Computed values

Task: estimate the DFT (PBE) result for the (11-20) surface of RuNiGe4 [R-3m] (6.1 Å film).
Answer: work function 4.50 eV

Q: What does DFT (PBE) give for the (100) facet of SnP [No. 107] (7.7 Å film)?
A: The work function is 4.59 eV.